Cu$_2$ZnGeTe$_4$ (I$\bar{4}$), Sn substitutional on Zn, substituted fraction x = 1/4 by HSE (remark: doubtful) → substitutional energy 2.13 eV
ordered Mg$_{0.5}$Zn$_{0.5}$S$_{0.5}$Se$_{0.5}$ (P6$_3$mc), (10$\bar{1}$0)-oriented surface, 3.5 Å slab by AM05 → ionization potential 5.97 eV